First-principles data

We ran OFR2 on InB4P5 [Imm2] and found that its N(E) within ~0.4 eV of EF is 0.062 states/eV per atom. When Ag7CuAu [Cm] is calculated with MS0, the N(E) within ~0.4 eV of EF is 0.261 states/eV per atom. We ran DFT (PBEsol) on ferroferric oxide [I41/amd] and found that its N(E) within ~0.4 eV of EF is 0.872 states/eV per atom and its spin polarization P close to the Fermi level is -93.55 %. We ran r2SCAN-L on MgCu2O3 [Pmmn] and found that its N(E) within ~0.4 eV of EF is 0.355 states/eV per atom.